With r²SCAN's bands fitted to HSE06's (with spin-orbit coupling), we obtain for alpha-Cu2BaSe2 a bandgap of the input band structure (HSE06 with SOC) of 1.69 eV.
With r²SCAN's bands fitted to HSE06's (with spin-orbit coupling), we obtain for CuAu-ordered GaAlAs2 [P-4m2] a bandgap of the input band structure (HSE06 with SOC) of 1.77 eV.
Calculations on PbZrO4 [I41/a] with r²SCAN's bands fitted to HSE06's (with spin-orbit coupling) yield a bandgap of the input band structure (HSE06 with SOC) of 2.97 eV.
With r²SCAN's bands fitted to HSE06's (with spin-orbit coupling), we obtain for CdBe2Se3 [Cmc21] (temperature: 900, bands: hse06, carriers: electrons, doping: 19) a bandgap of the input band structure (HSE06 with SOC) of 3.29 eV.
Calculations on CdHg2S3 [#9] with r²SCAN's bands fitted to HSE06's (with spin-orbit coupling) yield a bandgap of the input band structure (HSE06 with SOC) of 0.94 eV.
With r²SCAN's bands fitted to HSE06's (with spin-orbit coupling), we obtain for Cd3Se2S [#9] a bandgap of the input band structure (HSE06 with SOC) of 1.60 eV.
With r²SCAN's bands fitted to HSE06's (with spin-orbit coupling), we obtain for ZnHgMg2Se4 [#121] a bandgap of the input band structure (HSE06 with SOC) of 2.02 eV.
Calculations on Cu2SiSe3 [#9] with r²SCAN's bands fitted to HSE06's (with spin-orbit coupling) yield a bandgap of the input band structure (HSE06 with SOC) of 1.38 eV.